{"formula": "InGaAsBi", "sg": "R3m", "case": "on the lattice of InGaAsSb", "xc": "PET-OMAD-S (machine-learned potential)", "elastic stiffness coefficient c44 [GPa]": 16.29, "isotropic Poisson ratio (VRH)": 0.346, "polycrystalline longitudinal elastic wave velocity vl [km/s]": 3.505, "S-wave velocity of the polycrystalline material [km/s]": 1.702, "ΘD (elastic) [K]": 186.7}